First-principles data

At the r2SCAN shifted to the HSE06 gap level, Ra2AcBiO6 (R-3) shows a n_o(589 nm) of 2.11 and a refractive index along the c axis at 589 nm of 2.08.
According to r2SCAN shifted to the HSE06 gap, Sr2CaTi3O9 (Pm) has a refractive index (589 nm, 20° from c) of 2.27, a b-axis refractive index at 589 nm of 2.29 and a refractive index n at 20° from [100] (λ = 589 nm) of 2.30.